| Compound | System | Functional | Remark | Polarization P from ionic displacements and formal charges [μC/cm²] |
|---|---|---|---|---|
| perovskite SrTiO3 with 7 Ba for Sr in 8 formula units | one quasi-random cell, stress-free, space group R3m, pseudocubic axes a ≤ b ≤ c | DFT-PBEsol | not checked against measurements; the cell is polar, so this may be a frozen ferroelectric's response; omits the quantum motion that keeps real SrTiO3 non-polar; includes local shifts around the defects | 21.9 |
| perovskite-type BaTiO3 in which hafnium replaces 2 of the titanium atoms in 8 formula units | one quasi-random cell, stress-free, space group Cm, pseudocubic axes a ≤ b ≤ c | DFT (LDA) | not checked against measurements; the cell is polar, so this may be a frozen ferroelectric's response; includes local shifts around the defects | 18.7 |